Simulation summary

With DFT-PBEsol, we obtain for polar orthorhombic (Pca21) Hf0.5Zr0.5O2 ((011) film at -3% biaxial strain, one quasi-random Hf16Zr16O64 cell, uniform polarization reversal through the tetragonal structure) (remark: the same calculation in r2SCAN+rVV10 missed its lab check; real films switch at far lower fields) an Ec,int from the path's maximum slope, forward direction of 11.8 MV/cm and an intrinsic coercive field from max. dE/dP along the path, backward switching of 13.0 MV/cm. With DFT-PBEsol, we obtain for Pca2_1 Hf0.5Zr0.5O2:Si with 6.25% Si on the cation sublattice and 1.56% uncompensated O vacancies on the O sublattice (stress-free, one quasi-random Hf15Zr15Si2O63 cell, uniform polarization reversal with oxygen crossing the cation planes, through Pbcm) (remark: the same calculation in r2SCAN+rVV10 missed its lab check; real films switch at far lower fields) an Ec,int from the path's maximum slope, forward direction of 21.5 MV/cm and an intrinsic coercive field from max. dE/dP along the path, backward switching of 17.4 MV/cm. Calculations on wurtzite AlN with Mg on 8.33% of the cation sites and Hf on 8.33% of the cation sites ((0001) film at -3% biaxial strain, one quasi-random Al40Mg4Hf4N48 cell, uniform polarization reversal through the layered hexagonal structure) with r2SCAN+rVV10 (remark: this method missed its lab check; real films switch at far lower fields) yield an Ec,int from the path's maximum slope, forward direction of 44.5 MV/cm and an intrinsic coercive field from max. dE/dP along the path, backward switching of 43.6 MV/cm. Calculations on (Zn, Hf)-codoped w-AlN with Zn on 8.33% and Hf on 8.33% of cation sites ((0001) film at -1% biaxial strain, one quasi-random Al40Zn4Hf4N48 cell, uniform polarization reversal through the layered hexagonal structure) with DFT-r2SCAN (remark: the same calculation in r2SCAN+rVV10 missed its lab check; real films switch at far lower fields) yield an Ec,int from the path's maximum slope, forward direction of 35.6 MV/cm and an intrinsic coercive field from max. dE/dP along the path, backward switching of 35.6 MV/cm. Calculations on Pca2₁ ZrO2 with 6.25% Sr on cation sites, compensated by vacancies on 3.12% of O sites ((001) film at +2% biaxial strain, one quasi-random Zr30Sr2O62 cell, uniform polarization reversal with oxygen crossing the cation planes, through Pbcm) with r2SCAN+rVV10 (remark: this method missed its lab check; real films switch at far lower fields) yield an Ec,int from the path's maximum slope, forward direction of 14.8 MV/cm and an intrinsic coercive field from max. dE/dP along the path, backward switching of 14.8 MV/cm. With DFT-PBEsol, we obtain for (Mg, Ti)-codoped w-GaN with Mg on 16.7% and Ti on 16.7% of cation sites ((0001) film at +2% biaxial strain, one quasi-random Ga32Mg8Ti8N48 cell, uniform polarization reversal through the layered hexagonal structure) (remark: the same calculation in r2SCAN+rVV10 missed its lab check; real films switch at far lower fields) an Ec,int from the path's maximum slope, forward direction of 19.9 MV/cm and an intrinsic coercive field from max. dE/dP along the path, backward switching of 20.1 MV/cm. With r2SCAN+rVV10, we obtain for Pca2₁ HfO2 with 6.25% In on cation sites, compensated by vacancies on 1.56% of O sites ((111) film at 0% biaxial strain, one quasi-random Hf30In2O63 cell, uniform polarization reversal through the tetragonal structure) (remark: this method missed its lab check; real films switch at far lower fields) an Ec,int from the path's maximum slope, forward direction of 16.0 MV/cm and an intrinsic coercive field from max. dE/dP along the path, backward switching of 16.6 MV/cm. With DFT-PBEsol, we obtain for (Mg, Ti)-codoped w-AlN with Mg on 16.7% and Ti on 16.7% of cation sites ((0001) film at -1% biaxial strain, one quasi-random Al32Mg8Ti8N48 cell, uniform polarization reversal through the layered hexagonal structure) (remark: the same calculation in r2SCAN+rVV10 missed its lab check; real films switch at far lower fields) an Ec,int from the path's maximum slope, forward direction of 27.3 MV/cm and an intrinsic coercive field from max. dE/dP along the path, backward switching of 26.5 MV/cm. With r2SCAN+rVV10, we obtain for HfO2:Ti (Pca2₁, Ti on 6.25% of cation sites) ((001) film at +1% biaxial strain, one quasi-random Hf30Ti2O64 cell, uniform polarization reversal with the polar and spacer layers swapping roles) (remark: this method missed its lab check; the path passes a structure below both polar states; real films switch at far lower fields) an Ec,int from the path's maximum slope, forward direction of 31.6 MV/cm and an intrinsic coercive field from max. dE/dP along the path, backward switching of 28.3 MV/cm. With DFT (LDA), we obtain for (Ca, Ti)-codoped w-AlN with Ca on 8.33% and Ti on 8.33% of cation sites ((0001) film at -2% biaxial strain, one quasi-random Al40Ca4Ti4N48 cell, uniform polarization reversal through the layered hexagonal structure) (remark: the same calculation in r2SCAN+rVV10 missed its lab check; real films switch at far lower fields) an Ec,int from the path's maximum slope, forward direction of 39.7 MV/cm and an intrinsic coercive field from max. dE/dP along the path, backward switching of 38.7 MV/cm. Calculations on cation-deficient wurtzite Al0.75Sc0.25N with 2.08% of cation sites vacant to compensate Si on 6.25% of cation sites ((0001) film at -2% biaxial strain, one quasi-random Al32Sc12Si3N48 cell, uniform polarization reversal through the layered hexagonal structure) with DFT-PBEsol (remark: the same calculation in r2SCAN+rVV10 missed its lab check; real films switch at far lower fields) yield an Ec,int from the path's maximum slope, forward direction of 31.5 MV/cm and an intrinsic coercive field from max. dE/dP along the path, backward switching of 32.6 MV/cm. Calculations on ferroelectric Pca21-phase HfO2 with uncompensated V_O (3.12% of O sites) ((111) film at +2% biaxial strain, Hf32O62 cell, uniform polarization reversal through the tetragonal structure) with r2SCAN+rVV10 (remark: this method missed its lab check; the tetragonal structure is distorted; real films switch at far lower fields) yield an Ec,int from the path's maximum slope, forward direction of 14.9 MV/cm and an intrinsic coercive field from max. dE/dP along the path, backward switching of 16.0 MV/cm. With DFT-PBEsol, we obtain for (Be, Si)-codoped w-AlN with Be on 8.33% and Si on 8.33% of cation sites (stress-free, one quasi-random Al40Be4Si4N48 cell, uniform polarization reversal through the layered hexagonal structure) (remark: the same calculation in r2SCAN+rVV10 missed its lab check; real films switch at far lower fields) an Ec,int from the path's maximum slope, forward direction of 26.6 MV/cm and an intrinsic coercive field from max. dE/dP along the path, backward switching of 27.0 MV/cm. With DFT-r2SCAN, we obtain for Pca2₁ Hf0.5Zr0.5O2 with 6.25% Sr on cation sites, compensated by vacancies on 3.12% of O sites ((001) film at 0% biaxial strain, one quasi-random Hf15Zr15Sr2O62 cell, uniform polarization reversal with the polar and spacer layers swapping roles) (remark: the same calculation in r2SCAN+rVV10 missed its lab check; real films switch at far lower fields) an Ec,int from the path's maximum slope, forward direction of 6.6 MV/cm and an intrinsic coercive field from max. dE/dP along the path, backward switching of 3.6 MV/cm. Calculations on Pca2₁ HfO2 with 6.25% Lu on cation sites, compensated by vacancies on 1.56% of O sites ((111) film at -2% biaxial strain, one quasi-random Hf30Lu2O63 cell, uniform polarization reversal with the polar and spacer layers swapping roles) with DFT (LDA) (remark: the same calculation in r2SCAN+rVV10 missed its lab check; real films switch at far lower fields) yield an Ec,int from the path's maximum slope, forward direction of 12.1 MV/cm and an intrinsic coercive field from max. dE/dP along the path, backward switching of 10.6 MV/cm. With r2SCAN+rVV10, we obtain for Pca2₁ ZrO2 with 6.25% Lu on cation sites, compensated by vacancies on 1.56% of O sites ((001) film at 0% biaxial strain, one quasi-random Zr30Lu2O63 cell, uniform polarization reversal with the polar and spacer layers swapping roles) (remark: this method missed its lab check; real films switch at far lower fields) an Ec,int from the path's maximum slope, forward direction of 7.7 MV/cm and an intrinsic coercive field from max. dE/dP along the path, backward switching of 6.4 MV/cm.